{"compound": "Cd4Au3", "space_group": "Immm, no. 71", "method": "PET-OMat-S (machine-learned potential)", "bulk modulus B [GPa]": 77}
{"compound": "PbMg6Ba2Si2", "space_group": "Cm, no. 8", "method": "SevenNet-l3i5 (machine-learned potential)", "bulk modulus B [GPa]": 34}